Calculated properties

Compound & Symmetry & Functional & Shear modulus of elasticity [GPa] & Young's modulus [GPa] & ν & Crystallographic density D$_{x}$ [g/cm³] & Bulk modulus [GPa] & Universal anisotropic index \\
\hline
RbF·H$_{2}$O & Pnma & DFT-r2SCAN & 9.0 & 23.8 & 0.32 & 2.94 & 22.4 & 0.76 \\
Ba$_{2}$Ta$_{2}$O$_{7}$ & Cmcm & DFT-r2SCAN & 67.3 & 167 & 0.24 & 7.64 & 93.8 & 1.5 \\
CaV$_{3}$O$_{8}$ & C2/m & r2SCAN+U & 40.7 & 102 & 0.26 & 3.34 & 61.3 & 1.1 \\
C$_{8}$H$_{9}$CuF$_{8}$N$_{4}$Sb & P4/nmm & r2SCAN+rVV10 & 9.7 & 26.9 & 0.38 & 2.64 & 34.7 & 6.9 \\
La$_{5}$Cu$_{2}$Au$_{3}$Al$_{15}$ & I4mm & DFT-r2SCAN & 55.3 & 137 & 0.24 & 5.93 & 89.1 & 0.24 \\
Hf$_{3}$TiTe$_{8}$ & R-3m & r2SCAN+rVV10 & 14.9 & 37.8 & 0.26 & 7.19 & 24.7 & 3.4 \\
Ta2Al4C5 & R-3m & DFT-r2SCAN & 153 & 374 & 0.22 & 7.13 & 222 & 0.04 \\
V$_{3}$Co$_{5}$ & Cmmm & DFT-r2SCAN & 91.5 & 240 & 0.31 & 8.10 & 210 & 0.73 \\